Calculated properties

[HSE06 (relaxed in HSE06)] N occupying the oxygen site in underdense a-InGaZnO4 (ρ = 5.24 g cm⁻³), O site originally coordinated by Ga (1.82 Å), Zn (1.90 Å) and In (2.11 Å) (remark: a learned potential made the glass; not checked against measurements, and a related check on crystals missed; one site in one model; includes a lasting rearrangement of the glass): transition level below conduction band (0/-1) = 0.91 eV, transition level above valence band (+1/-1) = 1.48 eV, transition level above valence band (0/-1) = 1.82 eV